| compound | system | method | remark | forward activation energy [eV] |
|---|---|---|---|---|
| O vacancy near the SiO2/Si(001) interface (model 3) | 2.0 Å into the amorphous SiO2 from interface 1, total charge +1, reaction: among the atoms of Si-H-Si, a step that breaks Si-H and forms Si-Si and O-H | HISS | one path at one site in one model; a more direct path may be much lower; not checked against measurements | 3.00 |